Calculated properties

Q: What does HSE give for ordered Al₀.₅In₁.₅GeS (C2)?
A: The density is 4.584 g/cc, the average distance from each atom to its closest neighbor is 2.471 Å, the lattice constant a is 13.35 Å, the cell length b is 5.976 Å, the unit-cell edge length c is 5.827 Å and the conventional unit-cell parameter β is 115.1 °.